compound  system  functional  remark  result
α-cristobalite SiO2(101) surface with 4.9 single silanol groups per nm²  Ga atom (in C2H6Ga; bonded to 2 C, and to 2 O of the surface) of the adsorbed product of the step O-H* + GaMe3 → O-GaMe2* + CH4, adsorbate coverage of 0.61 per nm²  r2SCAN ΔSCF on r2SCAN+rVV10 geometries  its lab check passed, but had no case like this; its calibration, in a metal, may not carry over; the product may have lower forms  core-level Ga 2p3/2 binding energy (from the vacuum level of the adsorbate-free surface, calibrated to one measured line) 1122.96 eV
amorphous TiO2 surface with an OH density of 4.1 nm⁻²  reaction MoCl5 → MoCl4* + Cl* (with one of the surface's O pulled off it and onto the Mo), surface cell area 1.46 nm²  HSE06-D3(BJ)//r2SCAN+rVV10  r2SCAN+rVV10 missed its lab check on barriers; a higher saddle may lie on the way; one patch of a glass that a learned potential made; other bonds change too  transition-state energy (relative to the separated reactants) -1.57 eV
β-Ga2O3:Mo (C2/m, [Mo] = 9.5×10²⁰ cm⁻³, on 2.5% of Ga sites)  neutral impurity under periodic boundary conditions, site surrounded by 6 O, cell held at the undoped r2SCAN lattice, without spin-orbit coupling  r²SCAN  not checked against measurements  magnetic moment per dopant 3 μB; magnetic moment on Mo 2.51 μB; magnetic moment on Mo's neighbors 0.12 μB
Zn at the bcc Mo Σ17 (530)[001] symmetric tilt grain boundary  on a Mo site at a distance of 1.9 Å from the grain boundary plane, 1 solute atom per 0.87 nm² of boundary  r²SCAN  this method missed its lab check  segregation energy from a substitutional site in bulk Mo (negative if bound) -0.31 eV
gas-phase reaction Te(OiPr)2 + NH3 → Te(NH2)(OiPr) + iPrOH  -  PBE0-D3(BJ)  not checked against measurements  reaction enthalpy at 298 K 8.0 kJ/mol; reaction entropy at 298 K and 1 bar 42 J/(mol K)
reaction Ru(dmbd)* + O* → Ru(CH3C(CH2)C(CH2)CH2)* + OH* on Ru(10-15)  dmbd: 2,3-dimethylbutadiene  RPBE//rev-vdW-DF2  -  activation barrier from the separately adsorbed reactants 1.62 eV
a-InGaZnO4 at a low density of 4.75 g/cm³  Zn atom (neighbours O at 1.91, 1.92 and 1.95 Å; H at 1.77 Å; nearest metal Zn at 2.90 Å; 1.69 Å from the defect) at an O vacancy holding one H (charge -1; as H on metal; the missing O was bonded to 1 In and 3 Zn; nearest metals Zn at 1.7 Å, In at 2.0 Å, Zn at 2.3 Å, Zn at 3.1 Å and Zn at 3.2 Å)  r2SCAN ΔSCF  not checked against measurements; a learned potential made the glass; it may ionize in a larger cell; metals trap two of the electrons, and in HSE06 such forms are almost never as stable as charge +1; without the cell's charged background, about 0.2 eV higher per unit of positive charge  core-level Zn 2p binding-energy shift (relative to its element's mean in the defect-free film) 0.10 eV
Si0.5Ge0.5(100)-(2×1) slab with every dimer atom bonded to a single Cl  etch step (*Ge)GeCl3 + Cl(g) → *Ge• + GeCl4(g) (Cl• breaking the last Ge-Ge back bond; once the site has reacted with 2 Cl2), site with one Ge initially bonded to three Cl (2.17, 2.17, 2.18 Å) and one Ge (2.57 Å), cell area 1.22 nm²  transition-state theory on HSE06-D3(BJ)//r2SCAN+rVV10 with a ωB97M-V cluster correction  r2SCAN+rVV10 missed its lab check on barriers; a lower path may exist; includes the strain of a crowded layer; one random arrangement of the alloy; semilocal DFT tends to lower or remove radicals' barriers  log10 of the rate constant of crossing the barrier in s⁻¹ (from the adsorbed state, 25 °C) 2.8; log10 of the rate constant of crossing the barrier in s⁻¹ (from the adsorbed state, 250 °C) 6.9
hydroxylated MgO(111) bearing 13.1 bridging OH groups per nm²  reaction O-H* + O-Mg(C5H5)* → (O)2Mg* + CpH (later ligand exchange; following O-H* + MgCp2 → O-Mg(C5H5)* + CpH; the grafted Mg is bonded to one O and two OH of the surface), 0.91 nm² supercell  HSE06-D3(BJ)//r2SCAN+rVV10  r2SCAN+rVV10 missed its lab check on barriers; no saddle was found  activation barrier 2.80 eV
amorphous oxide with a metal composition of In:Ga:Zn = 3:1:2  Zn atom (bonded to 4 O; 3.89 Å from the defect) at interstitial H (charge -1; as H on metal; nearest metals In at 1.8 Å, Ga at 2.2 Å, Zn at 2.3 Å, In at 3.1 Å and In at 3.3 Å)  LAK on r2SCAN geometries  such values missed their lab check; a learned potential made the glass; usually not the lowest form at this charge  quadrupole coupling C_Q of ⁶⁷Zn 25.8 MHz
amorphous oxide with a metal composition of In:Ga:Zn = 1:3:6  Ga atom (bonded to 4 O; 2.88 Å from the defect) at interstitial H (charge +1; as a hydroxyl; nearest metals Zn at 2.4 Å, Zn at 2.5 Å, Zn at 2.7 Å, Ga at 2.9 Å and In at 2.9 Å)  LAK on r2SCAN geometries  such values missed their lab check; a learned potential made the glass; the sign means little, as η is near 1  quadrupole coupling C_Q of ⁷¹Ga -16.7 MHz
baddeleyite-type HfO2  Co_Hf, charge -2, spin 3/2, about C1 symmetry, nucleus: O with 3 Hf at 2.10 to 2.19 Å and 1 Co at 2.22 Å, 2.22 Å from the atom with the most spin  PBEsol on HSE06 geometries  -  isotropic ¹⁷O hyperfine coupling a -11.0 MHz; axial ¹⁷O hyperfine coupling b (A∥ = a + 2b) -2.66 MHz; quadrupole coupling eQVzz/h of ¹⁷O -0.80 MHz; net spin on the atom (in its Voronoi cell) 0.040 electrons